First-principles data

When the N_Ge-P_Ge complex in Ge (at the measured lattice, charge 0, atom: Ge with 1 N at 1.94 Å and 3 Ge at 2.45 to 2.53 Å, 1.9 Å from the defect) is calculated with r2SCAN ΔSCF (remark: such values missed their lab check; one k-point can split like atoms by about 0.3 eV), the change in germanium 2p binding energy from its perfect-crystal value is 0.44 eV, the Ge 2p initial-state CLS vs. defect-free bulk is 0.30 eV and the core-hole screening component of the germanium 2p XPS chemical shift vs. the defect-free crystal is 0.14 eV.